Simulation summary

a-HfO<sub>2</sub> functionalized with OH at 6.7 groups/nm², surface Hf atom (bonded to 6 O, and to O of the adsorbate; 2.3 Å below the adsorbate-free surface's top heavy atom; one of 2 alike) beside intact adsorbed MeCHO, adsorption density 0.84 nm⁻² by PBEsol ΔSCF on r2SCAN+rVV10 geometries (remark: its lab check passed, but had no case like this; one small patch, and a learned potential made the glass; its calibration, in a metal, may not carry over; a bond of the surface opens; less sure for a transition metal in a compound) → binding energy E<sub>b</sub> of the hafnium 4f7/2 level with respect to the vacuum level of the surface without adsorbates (calibrated to one measured line) 20.57 eV